Formula, Space group, Functional, Remark, Alloy formation enthalpy from the P4/mmm parent compounds FeCo3Ga4 and FeRu3Ga4 [meV per atom]
Fe2CoRu5Ga8, "I4/mmm, no. 139", BEEF-vdW, doubtful: it includes the strain energy of another functional's geometry, -4.244